compound & symmetry & system & method & remark & largest shift of a host atom [Å] \\
\hline
YW4O12 & I4/mmm & neutral interstitial H atom, simulation box of 34 atoms & DFT (r2SCAN) & - & 0.028 \\
RbYIn2Cl6 & R3 & neutral Cl vacancy (site 2 of 2), 30-atom cell & DFT-PBEsol & - & 2.078 \\
AgGa7 & Fm-3m & neutral interstitial C atom, simulation box of 32 atoms & DFT-PBEsol & - & 0.365 \\
RuRhAl12 & Amm2 & neutral interstitial Rh, simulation box of 28 atoms & DFT-PBEsol & - & 0.686 \\
Mg12PtIn3 & P4/mmm & neutral interstitial In, simulation box of 32 atoms & DFT (r2SCAN) & - & 2.534 \\
BaNi4Ga6 & P-6m2 & neutral interstitial H atom, simulation box of 33 atoms & DFT (r2SCAN) & - & 0.323 \\
TaSn4S7Se3 & P3m1 & neutral interstitial S, simulation box of 45 atoms & r2SCAN+D3(BJ) & - & 1.612 \\
MgZr3 & Pmmn & neutral interstitial Mg, simulation box of 32 atoms & DFT (r2SCAN) & - & 0.863 \\
Au2CuSn4 & C2/m & neutral Sn interstitial, 28-atom cell & DFT (r2SCAN) & - & 2.634 \\
TiSn4S2Se8 & P3m1 & neutral antisite S on the Se sublattice (site 2 of 8), simulation box of 60 atoms & r2SCAN+D3(BJ) & doubtful: the cells may differ in a second way, such as a distortion that only some of them made, so their differences needn't come from the stated change & 0.141 \\
Mg2YPd5 & I4/mmm & neutral interstitial N atom, simulation box of 32 atoms & DFT (r2SCAN) & - & 0.126 \\
Sc4ZrO & P-1 & neutral interstitial Zr, simulation box of 36 atoms & DFT (r2SCAN) & - & 0.724 \\
CoPt2Ni2 & R3m & neutral O interstitial, 35-atom cell & DFT (r2SCAN) & - & 0.301 \\
YPt3P & I4mm & neutral Pt-site vacancy (12-fold site), simulation box of 25 atoms & DFT (r2SCAN) & - & 0.137 \\
Co2GaGe2 & P-3m1 & neutral interstitial Ga, simulation box of 30 atoms & DFT (r2SCAN) & - & 0.279 \\
ScAuO3 & Cmmm & neutral interstitial Au, simulation box of 30 atoms & DFT (r2SCAN) & - & 1.254 \\
Gd5Sb3 & P63/mcm & neutral interstitial H atom, simulation box of 32 atoms & DFT-PBEsol & - & 0.009 \\
In3Ga3AlSb7 & Cm & neutral interstitial In, simulation box of 42 atoms & DFT (r2SCAN) & - & 2.713 \\
Li3H3N2 & Pm & neutral interstitial N, simulation box of 32 atoms & DFT-PBEsol & - & 0.970 \\
CaB2NbO6 & R-3 & neutral B interstitial, 40-atom cell & DFT (r2SCAN) & - & 0.614 \\
Ag3PtF7 & Cm & neutral Pt interstitial, 33-atom cell & DFT-PBEsol & - & 1.793 \\
SnGe2STe2 & Pm & neutral interstitial H atom, simulation box of 24 atoms & DFT (r2SCAN) & - & 0.678 \\
GaAlAs2 & Pm & neutral Ga interstitial, 48-atom cell & DFT (r2SCAN) & - & 0.242 \\
Ra2CaSeO6 & Fm-3m & neutral O vacancy, 40-atom cell & DFT (r2SCAN) & - & 0.198 \\